Calculated properties

Crystal & Method & Remark & Result \\
\hline
SrZrxHf1−xO3 (x = 0.75)/Sr0.5Pb0.5Hf0.75Ti0.25O3 heterostructure on SrZr0.75Hf0.25O3(001) & a dielectric-dependent hybrid + spin-orbit coupling & - & band offset VBM(SrZr0.75Hf0.25O3) − VBM(Sr0.5Pb0.5Hf0.75Ti0.25O3) -1.236 eV; calculated bandgap of SrZr0.75Hf0.25O3 6.032 eV; calculated bandgap of Sr0.5Pb0.5Hf0.75Ti0.25O3 3.541 eV \\
PrNbO4 (22-1) (C2/c) with a Sb (01-15) (R-3m) overlayer & r2SCAN+rVV10 & - & shortest distance across the interface 2.38 Å; interfacial dipole shift -0.17 eV \\
MoxW1−xSe2 (x = 0.5)/SnS2 vdW heterojunction & HSE06 with r2SCAN's spin-orbit shift & - & calculated bandgap of SnS2 2.457 eV; calculated bandgap of Mo0.5W0.5Se2 1.759 eV \\
rutile-structured SiO2 (100)/CuAu (101) interface & r2SCAN+rVV10 & - & interfacial separation 2.79 Å \\
Pt3Ge (101) (I4/mcm)/BaSnO3 (100) (Pm-3m) stack & r2SCAN+rVV10 with HSE06 band edges & this method failed a lab check: a barrier's change between two metals on one substrate & electron barrier height 0.14 eV; hole barrier height 2.45 eV \\
Ce(111) on Ta2O5(100) (B-type pentoxide structure) & r2SCAN+rVV10 & - & interfacial separation 1.59 Å \\
V-terminated V3Si (111)/Ag (001) interface & r2SCAN+rVV10 & - & reversible work per unit area to separate the interface into two free surfaces 2.65 J m-2; work of adhesion (capped at twice the metal surface energy) 2.59 J m-2; contact angle (CA) 0 degrees; interfacial separation 1.82 Å \\
baddeleyite-structured ZrO2 (001)/Bi (0001) interface & r2SCAN+rVV10 & - & interfacial separation 2.28 Å \\